| Crystal | Symmetry | System | Theory | Remark | Result |
|---|---|---|---|---|---|
| dicobalt nitride (Co₂N) | #58 | - | rev-vdW-DF2 | without LO-TO splitting | top zone-centre optical mode 626 cm^-1 |
| PdAu2Zn | P4mm | - | PET-OMat-S (machine-learned potential) | - | elastic stiffness constant C44 45.21 GPa; ν (Hill average) 0.404; polycrystalline longitudinal sound velocity 3.406 km/s; S-wave velocity of the polycrystalline material 1.365 km/s; Debye temperature ΘD from the average sound velocity 181.6 K |
| TlNbO₄ | #30 | on the lattice of InNbO4 | GGA-PBEsol | - | total (electronic + ionic) dielectric constant 31 |
| Al₄NP₃ | #8 | - | PET-OMat-S (machine-learned potential) | - | modulus of rigidity (Hill average) 52.63 GPa; polycrystalline Young's modulus (Hill) 132.9 GPa; ω_max(Γ) of the simulation cell 615.6 cm^-1; ν (Hill average) 0.263; estimated Vickers hardness (empirical correlation) 7.947 GPa; polycrystalline longitudinal sound velocity 8.080 km/s |